Simulation summary

compound, case, theory, remark, stored energy of the relaxed damage [eV]
IGZO (InGaZnO4), "O knock-on, layered, Ga/Zn-ordered structure, axes b < a < c, bonded to 3 In and 1 Zn, 182-atom cell at 0 K, kicked along [-0.12 -1 0.98], 48° from pointing at a bonded neighbour, on a line that passes 0.6 Å from the Ga atom 4.5 Å ahead, one trajectory after a recoil of 15.7 eV", DFT (r2SCAN), not checked against measurements, 6.02
ordered In0.5Ga0.5As, "As knock-on, CuAu-ordered zinc blende, struck atom bonded to 2 Ga and 2 In, 144-atom supercell at 0 K, kick along [-1 0.25 0.08], 41° off the nearest bond, aimed 1.6 Å wide of the Ga atom 1.9 Å ahead, single trajectory following a 17.2 eV recoil", PBEsol on r2SCAN geometries, not checked against measurements, 4.82